First-principles data

| crystal | symmetry | method | calculated band gap [eV] |
|---|---|---|---|
| Ag2 Cd1 Ge1 Se2 Te2 | C2 | GW (G0W0@r2SCAN) | 0.61 |